AlZn₂NaS₄ in I4̄2m
functional: DFT (PBEsol)
remark: without LO-TO splitting
highest zone-center phonon: 441 cm⁻¹

LuGeTe in P4/nmm
functional: PET-MAD-S 1.6 (machine-learned potential)
volume: 24 Å³ per atom